First-principles data

RPBE//rev-vdW-DF2 run on reaction of adsorbed N2H4 with adsorbed F to give adsorbed NH2NH and adsorbed HF on Mo(110) pre-covered with 7.1 F atoms per nm², A = 1.12 nm² (remark: the layer rearranges into a higher form than its reference, and a lower one may exist) finished: activation barrier with respect to the separately adsorbed reactants = 0.84 eV, transition-state energy relative to that on the clean surface, both referenced to the gas phase = 0.54 eV
rev-vdW-DF2//r2SCAN+rVV10 run on benzaldehyde adsorbed on amorphous SiO2 with 4.1 OH per nm², coverage 0.69 × 10¹⁴ cm⁻², molecular state (remark: the same calculation in r2SCAN+rVV10 missed its lab check; one small patch, and a learned potential made the glass; the surface is metastable, as it has a lower form; at best metastable, as a reacted form is lower in r2SCAN+rVV10) finished: adsorption energy, defined as E(adsorbate/surface) − E(surface) − E(free adsorbate) = -1.26 eV
scalar-relativistic Hartree-Fock run on two-atom system of uncharged V and Pt in free space, ΔE = E_pair − ΣE_atom, lowest electronic state identified (remark: not checked against measurements; lacks spin-orbit coupling, which matters here) finished: interaction energy ΔE_int at 1.6 Å = 8.847 eV, interaction energy ΔE_int at 1.8 Å = 3.508 eV, interaction energy ΔE_int at 2 Å = 0.999 eV
optB88-vdW//rev-vdW-DF2 run on reaction H2* → 2 H* on Ru/Si-terminated CsCl-type RuSi(110) (remark: the same calculation in rev-vdW-DF2 missed its lab check) finished: forward activation barrier from the adsorbed reactant = 0.12 eV, energy of the activated complex relative to the reactant in the gas phase = -0.14 eV
r2SCAN with semicore states run on a-InZnO (In:Zn = 1:3), O atom (bonded to 4 Zn at 1.94 to 2.01 Å), no defects, quench #3 (remark: such values missed their lab check; a learned potential made the glass) finished: C_Q(¹⁷O) = 1.76 MHz
LAK + Boltzmann transport with a constant relaxation time run on hexagonal LaPdSb (No. 194), r²SCAN geometry (remark: the same calculation in r2SCAN missed its lab check on Hall coefficients for a constant mean free path; without dispersion, so weakly bound layers or chains may lie too far apart; so anisotropic that a polycrystal's value can lie far from the mean) finished: ordinary Hall coefficient R0 at 295 K in a weak field parallel to a (negative for electron-like carriers) = 212 ×10⁻¹⁰ m³/C, initial slope dρ_H/dB of the ordinary Hall resistivity at 295 K for B ∥ c (negative if electron-like) = 196 ×10⁻¹⁰ m³/C, direction-averaged ordinary low-field Hall coefficient RH at 295 K (negative for electrons) = 207 ×10⁻¹⁰ m³/C
HSE06 run on V_O defect in the interface region of a-HfO2 on a-InGaZnO4, 0.5 Å into the amorphous InGaZnO4 from interface 2, total charge +1, reaction: H in the O vacancy → the vacancy + H on a nearby anion (remark: one path at one site in one model; the products have a lower arrangement; not checked against measurements) finished: reverse activation energy = 0.53 eV, reaction energy, ΔE = 0.97 eV
r2SCAN run on Ti substituting for Si at the metastable form of the coincidence interface of C54 TiSi2(001) with N-terminated TiN(111), substituting for Si 0.6 Å from the interface plane, one antisite atom per 1.38 nm², matched at 7:19 surface cells, rotated by 4.2°, TiN strained by -3.1% and -3.6%, with a the shortest axis and c the longest (remark: not checked against measurements; an idealized interface, with no sites tried inside the TiN; the clean interface may be only metastable; the antisite atom relaxes over 1 Å off that site) finished: bulk-to-segregation-site energy difference for the solute, substitutional in bulk TiSi2 as reference (negative = exothermic segregation) = -3.07 eV
PBEsol on rescaled r2SCAN geometries run on orthorhombic TiSi2 (titanium disilicide) (No. 70), V_Ti–N complex (remark: not checked against measurements) finished: log₁₀(N_vac/N_host) for a trapped N fraction of 0.5 at T = 100 °C = -8.9, log₁₀(N_vac/N_host) for a trapped N fraction of 0.5 at T = 400 °C = -5.3, log₁₀(N_vac/N_host) for a trapped N fraction of 0.5 at T = 800 °C = -3.6
r2SCAN+rVV10 run on β-Si3N4(0001) with surface group densities of 6.0 nm⁻² (OH) and 6.0 nm⁻² (NH), reaction OH* + EtOH → OEt* + H2O (EtOH = ethanol), supercell area of 1.50 nm² (remark: not checked against measurements; the slab has a lower form) finished: energy of the adsorbed products relative to the separated reactants = -0.63 eV, reaction energy including product desorption, relative to the separated reactants = -0.08 eV, energy cost of desorbing the volatile by-product = 0.55 eV
RPBE on r2SCAN geometries run on Ir atom occupying an Ta site in amorphous Ru50Ta50, average over sites (remark: not checked against measurements; a learned potential made the glass; only 1 site gave a value; sites were chosen for an easy hop of the host's atom) finished: Eb(solute–V_Ta), neighbouring pair, positive for attraction = 0.02 eV
ωB97M-V//r2SCAN+rVV10 run on gaseous InF2(CH3) (remark: only r2SCAN+rVV10 has a lab check's verdict) finished: ΔE for 2 monomers → dimer, per dimer = -2.13 eV
LAK on r2SCAN geometries run on amorphous In-Ga-Zn oxide (In:Ga:Zn = 1:4:1), O atom (neighbours Ga at 1.82 Å (which has 4 O), Ga at 1.85 Å (3 O), Ga at 2.02 Å (5 O); 2.91 Å from the defect) at an O vacancy (charge +1; the missing O was bonded to 1 In and 2 Ga; nearest metals Ga at 1.7 Å, In at 2.2 Å, Ga at 2.7 Å, In at 3.4 Å and Ga at 3.4 Å) (remark: not checked against measurements; a learned potential made the glass; this form is never the stable one in HSE06) finished: isotropic hyperfine interaction constant of the ¹⁷O nucleus = -71.4 MHz, principal ¹⁷O HFCC (smallest in magnitude) = -64.2 MHz, ¹⁷O hyperfine tensor eigenvalue of second-largest magnitude = -64.3 MHz, largest-magnitude principal value of the ¹⁷O hyperfine tensor = -85.9 MHz
r2SCAN run on InGaZnO4 in the amorphous state, In atom (bonded to 5 O; to 6 O without the defect; 3.67 Å from the defect) at interstitial H (charge -1; as a hydroxyl; nearest metals Ga at 2.5 Å, Ga at 2.7 Å, In at 2.7 Å, Zn at 2.7 Å and Ga at 2.8 Å) (remark: not checked against measurements; a learned potential made the glass; it may ionize in a larger cell; metals trap two of the electrons, and in HSE06 such forms are almost never as stable as charge +1; includes a lasting rearrangement of the glass; without the cell's charged background, about 0.2 eV higher per unit of positive charge; with the core hole its sign may differ) finished: initial-state In 1s core-level shift (CLS) from the mean In binding energy in the defect-free film = 0.01 eV, In 1s binding energy shift in the initial-state approximation, relative to the same atom without the defect = 0.22 eV
r2SCAN run on YAG (Y3Al5O12) (Ia-3d), Zr on Y's site finished: d_min(Zr–O), q = +1 = 2.18 Å, displacement of Zr from the lattice site in charge state +1 = 0.02 Å, d_min(Zr–O), q = 0 = 2.27 Å, displacement of Zr from the lattice site in charge state 0 = 0.00 Å, d_min(Zr–O), q = -1 = 2.30 Å, displacement of Zr from the lattice site in charge state -1 = 0.03 Å
HSE06 run on monoclinic zirconium dioxide (No. 14), (N(O)–H(i)) defect complex, most stable geometry for each charge state (remark: not checked against measurements) finished: lowest principal value of the force dipole tensor at defect charge q = 0 (positive when it dilates the crystal) = -0.7 eV, second-largest principal component of the elastic dipole tensor for charge state 0 (positive if the defect expands the lattice) = 2.3 eV, P1 in the 0 charge state (elastic dipole principal values ordered P1 ≥ P2 ≥ P3, positive for dilatation of the crystal) = 6.7 eV
PBEsol run on copper substituted for nickel at the (011) twin boundary in MnP-structured NiSi, solute coverage of one atom per 0.66 nm² (remark: not checked against measurements) finished: minimum segregation energy over all sites, relative to a substitutional site in bulk NiSi (negative if bound) = -0.27 eV
HSE06 run on Ir substituting for Pd in freestanding pentagonal-structured monolayer PdS2 (remark: such sites, shapes and spins missed their lab check) finished: total spin moment, charge state -1 = 0.0 Bohr magnetons, shortest Ir–S bond length, charge state -1 = 2.26 Å, Bader charge on Ir (q = -1) = 0.24 e
transition-state theory on HSE06-D3(BJ)//r2SCAN+rVV10 run on otherwise clean Si(001)-2×1 under −1.5% in-plane strain, reaction SiH2* → SiH* + H* (decomposition of an adsorbed fragment; the group's H moves to a surface Si atom that is bonded to its site) bridging neighbouring atoms of two dimers in one row (Si and Si), surface supercell of 2.29 nm² (remark: r2SCAN+rVV10 missed its lab check on barriers; a spin crossing wasn't calculated; a state with two lone dangling bonds may have a lower, spin-polarized form) finished: base-10 logarithm of the barrier-crossing rate constant in s⁻¹ at 400 °C = 5.4, base-10 logarithm of the barrier-crossing rate constant in s⁻¹ at 600 °C = 7.2, base-10 logarithm of the barrier-crossing rate constant in s⁻¹ at 800 °C = 8.3, base-10 logarithm of the barrier-crossing rate constant in s⁻¹ at 1000 °C = 9.1
HSE06//r2SCAN+rVV10 run on surface formed by adsorbing HF on bare InP(110) at an areal density of 6.1 nm⁻², removal of one surface atom as InF(g), cell area 1.47 nm² (remark: not checked against measurements; an upper bound) finished: removal energy at the easiest site found, with any ligands taken from the surface = 3.04 eV
PBE0-D3(BJ)/SMD//B3LYP-D4 run on the aqueous cleavage of the Si-Si bond of SiH2-SiH2 in the ring SiH2(SiH2)4 (a cluster model of amorphous silicon) by HF2⁻, 3 further explicit waters, etchant at 1 mol/L, associative path (remark: this method missed its lab check) finished: ΔGRC relative to isolated reactants (T = 25 °C) = 33.3 kJ/mol, ΔG(separated reactants → TS1) for Si-F formation with 2 H transfers at 25 °C = 66.5 kJ/mol, G_rel of the 1st intermediate (adduct, T = 25 °C, referenced to separated reactants) = 56.7 kJ/mol, Gibbs free energy change at 25 °C from the separated reactants to the second intermediate, with the bond broken and a new group bonded to the central atom = 92.8 kJ/mol, G_rel of the product complex (25 °C, reference: infinitely separated reactants) = -38.4 kJ/mol
B2GP-PLYP-D3(BJ)//ωB97X-D3(BJ) run on GeCl(NH2)2⁻ formation by electron attachment to gas-phase GeCl2(NH2)2 with loss of a neutral chlorine atom (remark: not checked against measurements) finished: thermochemical reaction threshold ΔE(0 K) = 1.69 eV
r2SCAN run on In-Ga-Zn oxide (amorphous, 5:1:3 metal atomic ratio), In atom (bonded to 6 O; 3.91 Å from the defect) at an O vacancy (charge 0; the missing O was bonded to 2 In and 1 Zn; nearest metals In at 1.4 Å, In at 2.1 Å, Zn at 2.2 Å, In at 3.2 Å and Zn at 3.3 Å) (remark: not checked against measurements; a learned potential made the glass; with the core hole its sign may differ) finished: initial-state In 1s core-level shift (CLS) from the mean In binding energy in the defect-free film = -0.10 eV, In 1s binding energy shift in the initial-state approximation, relative to the same atom without the defect = 0.07 eV
harmonic transition-state theory on optB88-vdW//rev-vdW-DF2 run on reaction Ru(C2H5)Cp(CO)2* → Ru(cyclo[CCHCHCHCH])(C2H5)(CO)2* + H* on Ru(10-15) (remark: the same calculation in rev-vdW-DF2 missed its lab check on barriers) finished: log10(k1/s⁻¹), forward step, T = 200 °C = 8.6, log10(k1/s⁻¹), forward step, T = 300 °C = 9.3, log10(k1/s⁻¹), forward step, T = 400 °C = 9.7, log10 of the backward rate constant in site⁻¹ s⁻¹ at 300 °C and unit coverages = -4.2, log₁₀ of the surface reaction probability per collision from the gas phase at 300 °C = 0.0
r2SCAN run on Co-substituted m-phase ZrO2 (P21/c) with a Co cation fraction of 6.25% and a compensating O-vacancy fraction of 3.12%, fully relaxed Zr30Co2O62 supercell, one special quasi-random structure (remark: not checked against measurements) finished: total energy relative to the ferroelectric orthorhombic phase (Pca21) = -54.2 meV per formula unit
HISS run on O vacancy holding two H in amorphous In-Ga-Zn oxide (In:Ga:Zn = 1:1:4), average over sites, Fermi energy at the conduction band bottom, with respect to ½O2 and ½H2 (remark: a learned potential made the glass; not checked against measurements) finished: defect formation energy E^f[X^q] for q = +2 = 3.73 eV, defect formation energy E^f[X^q] for q = 0 = 3.82 eV
LAK on r2SCAN geometries run on a-GaZnO (Ga:Zn = 5:1), O atom (neighbours Ga at 1.91 Å (which has 5 O), Ga at 1.92 Å (5 O), Zn at 2.02 Å (5 O); 2.94 Å from the defect) at an O vacancy (charge 0; the missing O was bonded to 2 Ga and 2 Zn; nearest metals Ga at 1.5 Å, Ga at 1.7 Å, Zn at 2.5 Å, Zn at 2.6 Å and Ga at 3.3 Å) (remark: such values missed their lab check; a learned potential made the glass) finished: C_Q(¹⁷O) = -2.14 MHz, EFG asymmetry parameter η = 0.26
PBEsol + Landauer transport run on interstitial N at the Σ5 (310)[001] symmetric tilt grain boundary in L12 Al3Sc, 1.89 solute atoms per nm² (remark: the same calculation in r2SCAN missed its lab check on pure metals' clean boundaries; may not be converged) finished: solute contribution to the specific grain boundary resistance = 0.47 fΩ m², ASR (area-specific resistance) = 2.23 fΩ m², average reflection probability R = 56.4 %, area-normalised Landauer conductance, G/A = 0.2531 ×10¹⁵ S/m²
optB88-vdW//rev-vdW-DF2 run on Rh(acac)3 adsorbed on Rh(111) precovered with 1.3 acac per nm², 1.57 nm² cell, acac: acetylacetonate (remark: the same calculation in rev-vdW-DF2 missed its lab check on clean surfaces) finished: energy of adsorption (negative = exothermic) = -2.05 eV, E_ads − E_ads(clean surface), positive if weaker = 0.46 eV
unimolecular rate theory on r2SCAN-D4//PBE0-D3(BJ) run on gaseous NiI2, partial pressure 10 Pa in 100 Pa of N2 (remark: the same calculation in ωB97M-V missed its lab check on main-group rates; spin-orbit coupling is treated only roughly) finished: log10(k_max / s⁻¹) for total one-step unimolecular decomposition at 100 °C, with k_max an upper bound = -28.3, log10(k_max / s⁻¹) for total one-step unimolecular decomposition at 200 °C, with k_max an upper bound = -20.2, log10(k_max / s⁻¹) for total one-step unimolecular decomposition at 300 °C, with k_max an upper bound = -14.9, log10(k_max / s⁻¹) for total one-step unimolecular decomposition at 400 °C, with k_max an upper bound = -11.2
scalar-relativistic CCSD(T) run on two-atom system of uncharged K and Mn in free space, unrestricted formalism, lowest electronic state obtained (remark: unlike r2SCAN's) finished: Nα − Nβ at R = 1.2 Å = 2, Nα − Nβ at R = 1.3 Å = 2, Nα − Nβ at R = 1.4 Å = 2, Nα − Nβ at R = 2.4 Å = 6, Nα − Nβ at R = 2.6 Å = 6, Nα − Nβ at R = 2.8 Å = 6
ωB97M-V//ωB97X-D3(BJ) run on gas-phase dissociative ionization e⁻ + Si(CH2Ph)F3 → Si(CH2Ph)F2⁺ (rearranged) + F + 2 e⁻ (remark: not checked against measurements) finished: thermochemical reaction threshold ΔE(0 K) = 13.69 eV